GaTe₃Y (Ama2)
functional: r2SCAN+rVV10
principal component of the electric field gradient at the yttrium site: -2.51 ×10²¹ V/m²
EFG asymmetry (Y): 0.87
principal component of the electric field gradient at the gallium site: -2.02 ×10²¹ V/m²
EFG asymmetry (Ga): 0.84
size of the Ga NMR quadrupolar coupling CQ: 8.37 MHz
highest zero-field quadrupole resonance frequency of the Ga nuclei: 4.65 MHz